Compound  System  Functional  Bader charge of the reacting W atom at the transition state [e]  Bader charge of the reacting Hf atom at the transition state [e]  Bader charge of the reacting I atom at the transition state [e]
clean W(110)  reaction HfI4 → HfI3* + I* at a full inhibitor layer of bis(dimethylamino)dimethylsilane (bound by SiMe2(NMe2)2 → SiC4H12N* + C2H6N*; 1.3 per nm²), less one molecule per cell,, supercell area of 1.48 nm²  r²SCAN+rVV10  -0.20  1.50  -0.44